First-principles data

## chalcopyrite silver gallium diselenide (110), 4.3 Å thick
GLLB-SC results
theoretical smallest direct gap: 4.023 eV
experiment: bulk AgGaSe2 (chalcopyrite, I-42d): band gap 1.8 eV (298 K, direct)

## SrSnP in P4/nmm
PET-OMAD-S (machine-learned potential) results
formation energy: -0.77 eV/atom

## AlGa3B2P6 in Pm, C substituting for P (site 6 of 6), 8.33% C
PBEsol+D3 results
theoretical widest gap near the Fermi level: 0.507 eV
theoretical gap between filled and empty levels: 0.000 eV

## tsumgallite (HGaO2), (010) facet, 6.0 Å thick
HSE06@PBE results
electron affinity: 4.01 eV

## MgCd2ZnS2O2 in Amm2, P on the S site (next to 2 Zn), on 1 of 8 sublattice sites
DFT-PBE results
lattice constant a: 3.786 Å
lattice constant b: 8.790 Å
lattice constant c: 9.454 Å
mean distance from the doped site to its 2 nearest neighbours: 2.334 Å
change in volume per atom: 0.394 %

## BiSb3Se4Te2 in Pm, free-standing 2D crystal, 1L nanosheet
DFT-r2SCAN results
mean electron effective mass: 0.12 m_e

## Zr2N in P4_2/mnm, neutral interstitial O atom, Zr-rich case, periodic cell with 24 atoms
DFT-PBE results
remark: doubtful: it includes the strain energy of another functional's geometry
formation energy: -4.31 eV

## ordered Sn0.3125Ge0.0625Si0.625 in P2
SCAN results
theoretical gap between filled and empty levels: 0.157 eV

## LaTeF in P4/nmm
DFT-PBEsol results
volume: 22.7 Å³/atom

## Al3InP2As2 in Fmm2
DFT-PBEsol results
mean electron effective mass: 0.31 m_e

## ordered Hg0.5Zn0.5S (11-20) in P3m1, 7.9 Å thick
DFT-PBEsol results
ionization energy: 5.92 eV

## SnSSe in P3m1, sheet, 3 layers
HSEsol results
remark: doubtful
electron affinity: 5.48 eV

## zinc-blende ScN in F-43m
HSE03 results
theoretical widest gap near the Fermi level: 3.402 eV
theoretical gap between filled and empty levels: 3.402 eV
experiment: ScN (Fm-3m): band gap 0.9 eV

## InAlNSb in P3m1
optB88-vdW results
density of states within about 0.2 eV of the Fermi level: 0.225 states/eV per atom

## CoNi2Si6 in Immm, (100) surface, 7.5 Å film
DFT (LDA) results
mean distance to the nearest neighbour: 2.290 Å
distance between the film's outermost nuclei: 5.707 Å
shortest distance between two atoms: 2.242 Å

## Sn4S4SeTe3 in R3m, neutral vacant S site (site 1 of 2), 24-atom cell, μ_i = μ_i(pure element)
DFT (LDA) results
remark: doubtful: it includes the strain energy of another functional's geometry
formation energy: 1.69 eV

## Nb2WMo2 (110) in C2/m, 8.5 Å thick
DFT-PBE results
work function: 4.19 eV

## In3Sb3SeS5Te3, sheet
PET-MAD-S 1.6 (machine-learned potential) results
remark: doubtful: the cell and its end members may not have kept one structure
energy of mixing from InSbSe2Te and InSbS2Te as such sheets: 2.618 meV/atom

## rocksalt indium(III) arsenide (001) in Fm-3m, 16.9 Å thick
PW91 results
density of states within about 0.2 eV of the Fermi level: 0.639 states/eV per atom

## Li2PbGeS4 in I-42m, Sb on the Ge site, on 1 of 4 sublattice sites
DFT-PBEsol results
remark: doubtful: the moment doesn't fit the electron count, so bands are partly filled on this k-mesh
net spin moment of the cell: 0.828 μB
largest spin moment on one atom: 0.107 μB

## θ-Al2O3 in C2/m, (100) surface, 11.6 Å film
PBE+D3 results
ionization energy: 6.93 eV

## Co2AsI in P-6m2, (11-20) surface, 10.8 Å film
DFT-PBE results
work function: 4.51 eV

## Rb2MnS2 in Ibam, neutral interstitial H atom, 30 atoms per supercell
PBE0 results
remark: not the ground state
theoretical widest gap near the Fermi level: 2.893 eV
theoretical gap between filled and empty levels: 2.893 eV
net spin moment of the cell: 29 μB
largest spin moment on one atom: 4.307 μB

## Al2AsP in P4/mmm
rSCAN results
volume: 17.1 Å³/atom

## Pb2ZrTiO6 (lead zirconate titanate 50/50) in Amm2
DFT-PBE results
lattice constant a: 4.014 Å
lattice constant b: 8.007 Å
lattice constant c: 8.983 Å
density: 7.471 g/cm³
mean distance to the nearest neighbour: 2.034 Å
shortest distance between two atoms: 1.747 Å

## HfSiO4 (hafnium orthosilicate) in I4_1/amd, (110) facet, 7.0 Å thick
DFT-PBE results
surface energy: 1.21 J/m2

## SrCaC2O6 in Pmc2_1, neutral vacant O site (site 1 of 4), 40-atom cell, μ_i = μ_i(pure element)
MACE-MPA-0 (machine-learned potential) results
formation energy: 5.06 eV

## Cs2YAsSe in P-6m2
PBE0 results
theoretical band gap: 0.99 eV

## body-centered cubic molybdenum (111), 7.3 Å thick
LDA (VWN) results
density of states within about 0.2 eV of the Fermi level: 0.989 states/eV per atom

## hcp zirconium (0001), 7.8 Å thick
DFT-PBE results
surface energy: 1.63 J/m2
experiment: Zr (α (hcp), P63/mmc): mean surface energy 1.9 J/m²

## Sr2TiVO6 in P4/mmm
WC results
remark: doubtful: the smearing may have much effect on the result
net magnetic moment: 0.09 μB/atom

## Sn4Ge2PbSi in Pm
r²SCAN+rVV10 results
density of states within about 0.4 eV of the Fermi level: 0.180 states/eV per atom